Computed values

Ca2HfZrS6 (space group R3) / HSE06@PBE / computed bandgap energy: 2.69 eV